First-principles data

Within LDA, LaAu$_2$Pt$_3$ in Cmmm, orthorhombic is found to have a DOS near E$_F$ (about ±0.2 eV) of 0.544 states/eV per atom.

Hf2Ti2O in P4/mmm (+2% uniaxial strain along [110]) was studied in HSE06, where its DOS near E$_F$ (about ±0.2 eV) equals 0.495 states/eV per atom, its E$_{strain}$ equals 4.570 meV atom⁻¹ and its uniaxial normal stress (compression negative) equals 4.691 GPa.

Within LDA, MgTiPd$_2$ in Fm$\bar{3}$m, cubic (constrained to the MgHfPd$_2$ lattice) is found to have a DOS near E$_F$ (about ±0.2 eV) of 0.938 states/eV per atom and a Fermi velocity averaged over the Fermi surface of 3.563 10⁵ m/s.

Within HSEsol, ZrIn$_3$ in I4/mmm, tetragonal (+2.4% biaxial strain parallel to (001), zero out-of-plane strain) is found to have a DOS near E$_F$ (about ±0.2 eV) of 0.327 states/eV per atom, a Fermi velocity averaged over the Fermi surface of 7.176 10⁵ m/s, an E$_{strain}$ of 17.08 meV atom⁻¹ and an average of the two in-plane principal stresses (tension taken as positive) of 5.055 GPa.

Within r²SCAN+SOC, Au$_2$ZnAsS$_4$ in I$\bar{4}$2m, tetragonal is found to have a DOS near E$_F$ (about ±0.2 eV) of 0.368 states/eV per atom.

BaPdCdGa in R3m, rhombohedral (uniaxial strain ∥ [0001]: -2%) was studied in optB86b-vdW, where its DOS near E$_F$ (about ±0.2 eV) equals 0.639 states/eV per atom and its Fermi velocity averaged over the Fermi surface equals 4.500 10⁵ m/s.

Within LDA+SOC, CaScS2 in P4/mmm (on the lattice of CaYS2) is found to have a DOS near E$_F$ (about ±0.2 eV) of 0.429 states/eV per atom and a Fermi velocity averaged over the Fermi surface of 5.307 10⁵ m/s.

Within r²SCAN+D3(BJ)-ATM, Ti2GaO in R3m is found to have a DOS near E$_F$ (about ±0.2 eV) of 0.711 states/eV per atom and a Fermi velocity averaged over the Fermi surface of 2.010 10⁵ m/s.

Hf2TaNbGe2 in Immm (+1.5% shear strain between [001] and [010]) was studied in LDA, where its DOS near E$_F$ (about ±0.2 eV) equals 0.448 states/eV per atom, its E$_{strain}$ equals 0.955 meV atom⁻¹ and its shearing stress equals 1.161 GPa.

Within PBEsol, LaAuSi in Pmmm, orthorhombic (constrained to the LaZnSi lattice) is found to have a DOS near E$_F$ (about ±0.2 eV) of 0.530 states/eV per atom, a Drude ħω_p (rms average over x, y and z) of 3.703 eV and a product of resistivity and electron mean free path, averaged over directions of 18.23 10⁻¹⁶ Ω m².

La$_3$Zn$_2$ in I4/mmm, tetragonal was studied in PBEsol, where its DOS near E$_F$ (about ±0.2 eV) equals 1.014 states/eV per atom, its isotropic shear modulus μ (Hill approximation) equals 23.33 GPa, its modulus of elasticity (Hill average) equals 57.72 GPa, its C$_{11}$ equals 64.57 GPa, its C$_{12}$ equals 27.60 GPa and its C$_{13}$ equals 25.19 GPa.

Cu3Au-type ZnPt$_3$ was studied in HSE06, where its DOS near E$_F$ (about ±0.2 eV) equals 0.602 states/eV per atom and its Fermi velocity averaged over the Fermi surface equals 6.132 10⁵ m/s.

Within r2SCAN, LaCaAuAg in F-43m (on the lattice of SrCaAuAg) is found to have a DOS near E$_F$ (about ±0.2 eV) of 0.735 states/eV per atom, a Fermi velocity averaged over the Fermi surface of 4.680 10⁵ m/s, a Drude ħω_p (rms average over x, y and z) of 4.534 eV and a product of resistivity and electron mean free path, averaged over directions of 13.05 10⁻¹⁶ Ω m².

Ti4ZnC2P in P-6m2 was studied in r²SCAN+SOC, where its DOS near E$_F$ (about ±0.2 eV) equals 0.574 states/eV per atom.

C54 NbSi$_2$ in Fddd, orthorhombic was studied in HISS, where its DOS near E$_F$ (about ±0.2 eV) equals 0.177 states/eV per atom.

Y$_2$PdCd in P4/mmm, tetragonal was studied in PBEsol, where its DOS near E$_F$ (about ±0.2 eV) equals 0.620 states/eV per atom, its Fermi velocity averaged over the Fermi surface equals 4.688 10⁵ m/s, its isotropic shear modulus μ (Hill approximation) equals 29.75 GPa, its modulus of elasticity (Hill average) equals 79.07 GPa, its C$_{11}$ equals 115.4 GPa and its C$_{12}$ equals 59.53 GPa.

Within WC, CoNi2Ga in P4/mmm (-2% uniaxial strain along [001]) is found to have a DOS near E$_F$ (about ±0.2 eV) of 1.212 states/eV per atom, a Fermi velocity averaged over the Fermi surface of 1.853 10⁵ m/s, a spin polarization around the Fermi energy of -75.66 % and a highest spin moment of any atom of 1.359 Bohr magnetons.

Sc$_2$Ru$_3$Pt in R$\bar{3}$m, rhombohedral was studied in HSE06, where its DOS near E$_F$ (about ±0.2 eV) equals 0.401 states/eV per atom.

Within PBEsol, FeCo$_2$AlC in P4/mmm, tetragonal ((100)-plane biaxial strain: -1%) is found to have a DOS near E$_F$ (about ±0.2 eV) of 0.671 states/eV per atom, a spin polarization around the Fermi energy of -24.85 %, a highest spin moment of any atom of 0.333 Bohr magnetons, an E$_{strain}$ of 3.844 meV atom⁻¹ and an average of the two in-plane principal stresses (tension taken as positive) of -6.177 GPa.

TiRhAg$_2$ in I4/mmm, tetragonal was studied in OFR2, where its DOS near E$_F$ (about ±0.2 eV) equals 0.433 states/eV per atom and its Fermi velocity averaged over the Fermi surface equals 3.922 10⁵ m/s.

Within HSE06+D3(BJ), NbZrS$_2$Te$_2$ in Cm, monoclinic is found to have a DOS near E$_F$ (about ±0.2 eV) of 0.377 states/eV per atom, an isotropic shear modulus μ (Hill approximation) of 33.60 GPa, a modulus of elasticity (Hill average) of 80.40 GPa and a Poisson's ratio (Hill) of 0.196.

HfZrO in P3m1, trigonal ([0001], [1$\bar{1}$00] shear strain component = +2.4%) was studied in HSE06, where its DOS near E$_F$ (about ±0.2 eV) equals 0.211 states/eV per atom and its Fermi velocity averaged over the Fermi surface equals 7.136 10⁵ m/s.

CaAgZnSi2 in I-4m2 was studied in rev-vdW-DF2, where its DOS near E$_F$ (about ±0.2 eV) equals 0.205 states/eV per atom.

Within HSE12s, In$_4$Co in I4/mmm, tetragonal is found to have a DOS near E$_F$ (about ±0.2 eV) of 0.418 states/eV per atom.